- Mo at the Cu(111)/TiN(111) coincidence interface with N-terminated TiN, one solute per 0.66 nm² of interface, lattice-matched at 4:3 surface cells with a 30° twist, mismatch strain of -2.4% and -2.4% taken up by TiN: r²SCAN (remark: not checked against measurements; an idealized interface, with no sites tried inside the TiN; the two sides sheared, so it depends on the coverage) free-surface segregation energy from a substitutional site in bulk Cu (negative if bound) (solute on the Cu fracture surface) 0.03 eV